Computed values

Compound & System & Functional & Remark & r(Hf–O) for the bond formed, product structure [angstrom] & r(N–Si) for the bond formed, product structure [angstrom] \\
\hline
amorphous SiO$_{2}$ with 4.1 Si-CH$_{3}$ groups/nm² & reaction HfCp(NMe2)3 → Hf(C5H5)(NMe2)2* + NMe2* (opening one of the surface's Si-O bonds; HfCp(NMe2)3 = (cyclopentadienyl)tris(dimethylamido)hafnium), surface cell area 1.45 nm² & r2SCAN+rVV10 & may include the release of crowding strain; one patch of a glass that a learned potential made; the slab may have a lower form & 1.97 & 1.69 \\